First-principles data

Q: What does MACE-MPA-0 (machine-learned potential) give for Rh2LaB2C (space group I4/mmm) (on the lattice of LaRh2B2N) (remark: without LO-TO splitting)?
A: The highest Γ-point phonon frequency is 1250 cm-1.

Q: What does r²SCAN give for GaIn2AsSb2 (space group P3m1)?
A: The enthalpy of formation is -0.27 eV per atom.

Q: What does Stillinger-Weber (force field) give for Cd4ZnS2Te3 (space group R3m)?
A: The atomic volume is 29.0 Å^3/atom.

Task: estimate the DFT-LDA result for Cs3PS3 (space group R3m) (+0.75% uniaxial strain along [1-100]).
Answer: atomic volume 30.5 Å^3/atom

Task: estimate the GGA-PBEsol result for the barium strontium gold oxide BaSrAu4O4 (space group I-4m2).
Answer: orientationally averaged electronic relative permittivity ε_r,∞ 7.037 and mean long-wavelength refractive index 2.653

Task: estimate the r²SCAN result for ordered W0.5Mo0.5O3 (space group R3m) (remark: doubtful).
Answer: reciprocal of the direction-averaged inverse hole effective mass 1.692 mₑ

Task: estimate the PET-OMat-S (machine-learned potential) result for V2MoCu (space group Fm-3m).
Answer: atomic volume 13.7 Å^3/atom

Q: What does GGA-PBEsol give for In4Ga3P2As5 (space group R3m)?
A: The atomic volume is 25.0 Å^3/atom.